Computed values

formula	symmetry	case	method	lowest Γ-point phonon frequency excluding acoustic modes (imaginary reported as negative) [cm-1]
Ba₂PtNiO₆	Fm3̄m, #225	-	MACE-MPA-0 (machine-learned potential)	76.34
Zn₆SnSiNF	F4̄3m, #216	-	hybrid DFT (HSE06)	-141.1
Mn₂HfWO₈	Cmmm, #65	-	MACE-MPA-0 (machine-learned potential)	52.76
Ti6Ga2O	Fm-3m	-	SG4	155.3
Sc₂CoPb	P4/mmm, #123	-	MACE-MPA-0 (machine-learned potential)	63.37
CaCd₂P₂	P3̄m1, #164	+2% biaxial strain in the (0001) plane	DFT (PBEsol)	72.97
MoZn₅	P6̄2m, #189	-	HISS	104.8
Ag₂MnTeO₆	R3, #146	-	SevenNet-0+D3(BJ) (machine-learned potential)	78.30